RbK2I3 (P-3m1) | r²SCAN+rVV10+SOC (remark: doubtful: it includes the strain energy of another functional's geometry) | heat of formation -1.88 eV/atom
Ag₂BaGeS₂Se₂ (Fmm2) | r2SCAN meta-GGA | heat of formation -0.89 eV/atom
Br₆Rb₂Te (I4/m) | DFT-LDA (remark: doubtful: it includes the strain energy of another functional's geometry) | heat of formation -1.32 eV/atom
Pt2PdSe6 (P-31m) | r²SCAN+rVV10 (remark: doubtful: it includes the strain energy of another functional's geometry) | heat of formation -0.41 eV/atom
GeIrLa (P2₁3) | DFT-LDA (remark: doubtful: it includes the strain energy of another functional's geometry) | heat of formation -0.80 eV/atom
Hf3PAs (Cmcm) | DFT-LDA (remark: doubtful: it includes the strain energy of another functional's geometry) | heat of formation -0.87 eV/atom
Pb₄Se₃Sr₂Te₃ (C2/m) | HSE06 hybrid DFT | heat of formation -1.04 eV/atom
MoSSe (Pnnm), sheet, 1-layer | r²SCAN+rVV10 (remark: doubtful: it includes the strain energy of another functional's geometry) | heat of formation -0.83 eV/atom
AgGaMgPt (F-43m) | HSE06 hybrid DFT (remark: doubtful: it includes the strain energy of another functional's geometry) | heat of formation -0.54 eV/atom
MgY2Ga2 (P4/mbm) | r2SCAN meta-GGA | heat of formation -0.65 eV/atom
MgCdHgTe3 (Cm) | DFT (PBEsol) | heat of formation -0.44 eV/atom
LaScNiP2 (P63mc) | HSE06 hybrid DFT (remark: doubtful: it includes the strain energy of another functional's geometry) | heat of formation -1.52 eV/atom
AgHf₃ (Pm-3n) | BEEF-vdW (remark: doubtful: it includes the strain energy of another functional's geometry) | heat of formation 0.11 eV/atom
AlNiPdRh (F-43m) | r2SCAN meta-GGA (remark: doubtful: it includes the strain energy of another functional's geometry) | heat of formation -0.54 eV/atom
C₇Hf₂NbTa₄ (I4mm) | HSE06 hybrid DFT | heat of formation -0.83 eV/atom
AuGeLa₂ (Fm-3m) | HSE06 hybrid DFT (remark: doubtful: it includes the strain energy of another functional's geometry) | heat of formation -0.79 eV/atom
MoNi₄Ru₄W (Amm2) | rev-vdW-DF2 (remark: doubtful: it includes the strain energy of another functional's geometry) | heat of formation 0.14 eV/atom
BaZnSi (P63/mmc) | DFT (PBEsol) | heat of formation -0.40 eV/atom
Sc6GeS5 (C2/m) | HSE06 hybrid DFT | heat of formation -1.88 eV/atom
NbRu₂Ta₃ (Amm2) | HSE06 hybrid DFT | heat of formation -0.41 eV/atom
Fe5Pt2PdNi2 (P4mm) | PET-OMat-S (machine-learned potential) | heat of formation -0.11 eV/atom
Eu₂O₂S (P-3m1) | DFT (PBEsol) | heat of formation -2.73 eV/atom
C₅NbTa₃V (R3m) | DFT (PBEsol) | heat of formation -0.62 eV/atom
Rb2NiS2 (Immm) | DFT-LDA (remark: doubtful: it includes the strain energy of another functional's geometry) | heat of formation -0.93 eV/atom
MgRh2Zn3 (P21/m) | SevenNet-0 (machine-learned potential) | heat of formation -0.45 eV/atom
chalcopyrite BeGeN₂ | PET-OMAD-S (machine-learned potential) | heat of formation -0.77 eV/atom
ScPdGa (P-6m2) | DFT (PBEsol) | heat of formation -0.84 eV/atom
VWO5 (P4/n) | r2SCAN meta-GGA (remark: doubtful: it includes the strain energy of another functional's geometry) | heat of formation -2.41 eV/atom
AuCa₂Pt (P4/mmm) | r²SCAN+SOC | heat of formation -0.85 eV/atom
Fe₄Mo₃NbTi₄ (P2/m) | MACE-MPA-0 (machine-learned potential) | heat of formation -0.04 eV/atom
O₅TiZr₄ (C2/m) | vdW-DF (remark: doubtful: it includes the strain energy of another functional's geometry) | heat of formation -2.63 eV/atom
Rh₆Ti₅V (Immm) | vdW-DF3-opt1 (remark: doubtful: it includes the strain energy of another functional's geometry) | heat of formation -0.74 eV/atom